Simulation summary

r2SCAN predicts that L12 LaPb3 (Pm-3m) has a B$_{0}$ of 52 GPa.